Q: What does HSE06 on r2SCAN geometries give for an O atom (bonded to 1 In and 2 Ga; 2.58 Å from the defect) at an O vacancy holding two H (charge 0; as two H on metals; the missing O was bonded to 2 In, 1 Ga and 1 Zn; nearest metals In at 2.0 Å, Ga at 2.3 Å, In at 2.5 Å, Zn at 2.5 Å and Zn at 3.4 Å) in a-InGaZnO4 (low density, 4.75 g/cc) (remark: such values missed their lab check; a learned potential made the glass)?
A: The ¹⁷O NMR quadrupolar coupling parameter C_Q is -5.90 MHz.